Simulation summary

## C18H12N2NiS2 in P21/c, monoclinic
r²SCAN+rVV10 results
effective electron mass at 13° to the c direction: 3.0 m_e
electron effective mass along b: 6.0 m_e
effective mass of electrons at an angle of 13° to the normal of the (100) plane: 6.2 m_e

## Tl3OCl in P63/mmc, hexagonal
r²SCAN+rVV10 results
effective mass of conduction electrons within the a–b plane: 0.23 m_e
electron mass parallel to the c-axis: 2.3 m_e

## Rb3Ac3ZrO8 in R-3m
r2SCAN meta-GGA results
effective mass of conduction electrons within the a–b plane: 0.57 m_e
electron mass parallel to the c-axis: 0.61 m_e

## Ra2ZnBi2 in Ibam
r²SCAN+rVV10 results
electron mass parallel to the c-axis: 0.40 m_e
conduction-band effective mass along a: 0.75 m_e
electron effective mass along b: 0.94 m_e

## CsErCdTe3 in Cmcm
r²SCAN+rVV10 results
conduction-band effective mass along a: 0.21 m_e
electron mass parallel to the c-axis: 1.2 m_e
electron effective mass along b: 3.2 m_e

## MgV3P4O14 in P21/c, monoclinic
r²SCAN+U results
electron effective mass at 6° from the a axis: 0.56 m_e
electron effective mass along b: 0.58 m_e
electron effective mass in a direction tilted 6 degrees from the perpendicular to the ab plane: 0.59 m_e

## CeTeCl in P4/nmm, tetragonal
r²SCAN+rVV10 results
effective mass of conduction electrons within the a–b plane: 1.2 m_e
electron mass parallel to the c-axis: 2.7 m_e

## Rb2In2B2P4O18H2 in P-1, triclinic
r2SCAN meta-GGA results
electron effective mass along a direction 19° from [1−11]: 0.51 m_e
electron effective mass along a direction 29° from [11−1]: 0.62 m_e
electron effective mass along a direction 15° from [011]: 0.77 m_e

## Ag2CeRb2Se4 in C2/m, monoclinic
r²SCAN+rVV10 results
electron effective mass along b: 8.9 m_e

## ScCdRbS3 in P21/m, monoclinic
r²SCAN+rVV10 results
electron effective mass along b: 0.46 m_e
conduction-band effective mass along a: 1.5 m_e
effective mass of electrons along the ab-plane normal: 29 m_e

## TiI4O12 in P-1, triclinic
r2SCAN meta-GGA results
electron effective mass along a direction 25° from [101]: 0.55 m_e
effective electron mass along a direction 15° from [010]: 1.3 m_e
electron effective mass along a direction 20° from [10−1]: 2.0 m_e

## CsSmCdTe3 in Cmcm
r²SCAN+rVV10 results
conduction-band effective mass along a: 0.25 m_e
electron mass parallel to the c-axis: 1.4 m_e
electron effective mass along b: 2.1 m_e

## BeCdS2 in P-4m2, tetragonal
r2SCAN meta-GGA results
effective mass of conduction electrons within the a–b plane: 0.26 m_e
electron mass parallel to the c-axis: 0.28 m_e

## HgAl2S4 in I-4
r2SCAN meta-GGA results
effective mass of conduction electrons within the a–b plane: 0.25 m_e
electron mass parallel to the c-axis: 0.43 m_e

## IrNaK2Br6 in R-3, rhombohedral
r²SCAN+rVV10 results
effective mass of conduction electrons within the a–b plane: 1.2 m_e
electron mass parallel to the c-axis: 0.86 m_e

## C14H16N4S2Si in P-1
r²SCAN+rVV10 results
conduction-band effective mass 20° off the ac-plane normal: 3.6 m_e
electron effective mass at 14° from the a axis: 4.3 m_e
effective mass of electrons along the ab-plane normal: 49 m_e